Crystal; Symmetry; System; Method; Result
W2Mo4C5Si; P3m1, #156; -; HSE12; DOS within ~0.4 eV of E_F 0.218 states/eV per atom
V3Se2S2; Cm, #8; -; DFT (LDA); "DOS within ~0.4 eV of E_F 0.661 states/eV per atom; spin polarization P close to the Fermi level 18.11 %; largest atomic spin magnetic moment 1.600 Bohr magnetons"
SrRhGeSi2; I4mm; Cu substituting for Si, 1 in 10; DFT (PBEsol); DOS within ~0.4 eV of E_F 0.408 states/eV per atom
Hf3Ti4TaN8; R-3m, #166; neutral Ti vacancy (site 2 of 2), 32-atom cell; DFT (r2SCAN); DOS within ~0.4 eV of E_F 0.336 states/eV per atom
La2Au7Al3; P2/m; Ga substituting for Al (next to 2 Al and 6 Au), 1 in 6; DFT (r2SCAN); DOS within ~0.4 eV of E_F 0.427 states/eV per atom
Ti6CSb; R-3; As substituting for Sb, 1 in 4; SG4; DOS within ~0.4 eV of E_F 0.845 states/eV per atom
Sr2Pt4Ga3Si; C222, #21; Ge incorporated on the Ga sublattice (4-fold site), 1 in 9; SOGGA; DOS within ~0.4 eV of E_F 0.441 states/eV per atom
NbS; P-3m1, #164; Hf incorporated on the Nb sublattice, 1 in 18; DFT (PBEsol); DOS within ~0.4 eV of E_F 0.597 states/eV per atom
Ta2W3Mo2; C2/m, #12; -; DFT (r2SCAN); DOS within ~0.4 eV of E_F 0.515 states/eV per atom
Sc2InAlC; P4/mmm, #123; Cd incorporated on the In sublattice, 1 in 6; hybrid DFT (HSE06); DOS within ~0.4 eV of E_F 0.212 states/eV per atom
YSc2Al; P4/mmm, #123; neutral Al vacancy, 32-atom cell; r2SCAN+SOC; DOS within ~0.4 eV of E_F 1.327 states/eV per atom
Mn3Co8Si5; Pm-3m, #221; Ni incorporated on the Mn sublattice, 1 in 6; DFT (PBEsol); "DOS within ~0.4 eV of E_F 0.503 states/eV per atom; spin polarization P close to the Fermi level 3.58 %; total spin moment m_s of the cell 29.57 Bohr magnetons; largest atomic spin magnetic moment 2.985 Bohr magnetons"
Hf3TaRu2; P4/mmm; neutral Hf vacancy (8-fold site), 24-atom cell; hybrid DFT (HSE06); DOS within ~0.4 eV of E_F 0.583 states/eV per atom
Pd; Fm-3m, #225; substitutional Ag dopant, 1 in 27; DFT (PBEsol); DOS within ~0.4 eV of E_F 1.688 states/eV per atom
MgMoPt6; P4/mmm, #123; neutral antisite Mg on the Pt sublattice (next to 4 Mo and 8 Pt), 32-atom cell; DFT (LDA); DOS within ~0.4 eV of E_F 0.600 states/eV per atom
Fe3Ir13; Amm2; -; hybrid DFT (HSE06); "DOS within ~0.4 eV of E_F 0.593 states/eV per atom; spin polarization P close to the Fermi level -1.25 %; largest atomic spin magnetic moment 3.624 Bohr magnetons"